DFT results

DFT (r2SCAN) gives an O atom (bonded to 2 In and 1 Ga; 3.17 Å from the defect) at interstitial H (charge +1; as a hydroxyl; nearest metals Zn at 2.5 Å, Ga at 2.5 Å, In at 2.6 Å, In at 3.4 Å and In at 3.4 Å) in amorphous InGaZnO4 (remark: such values missed their lab check; a learned potential made the glass) a ¹⁷O quadrupole coupling constant (C_Q) of 5.76 MHz and an EFG asymmetry parameter η of 0.42.
HSE06 on r2SCAN geometries gives an O atom (bonded to 2 In and 2 Zn; 2.76 Å from the defect) at an O vacancy holding one H (charge +1; as H on metal; the missing O was bonded to 2 In and 1 Ga; nearest metals Ga at 1.7 Å, In at 2.2 Å, In at 2.3 Å, Zn at 2.7 Å and Zn at 3.5 Å) in amorphous In-Ga-Zn-O (In:Ga:Zn = 4:2:3) (remark: such values missed their lab check; a learned potential made the glass) a ¹⁷O quadrupole coupling constant (C_Q) of 2.35 MHz.
HSE06 on r2SCAN geometries predicts that an O atom (bonded to 3 In and 1 Ga; 2.87 Å from the defect) at interstitial H (charge -1; as a hydroxyl; nearest metals In at 2.7 Å, In at 2.7 Å, In at 2.7 Å, Ga at 2.8 Å and In at 3.2 Å) in amorphous In-Ga oxide (In:Ga = 3:1) (remark: such values missed their lab check; a learned potential made the glass; metals trap two of the electrons, and in HSE06 such forms are almost never as stable as charge +1; includes a lasting rearrangement of the glass) has a ¹⁷O quadrupole coupling constant (C_Q) of 3.62 MHz.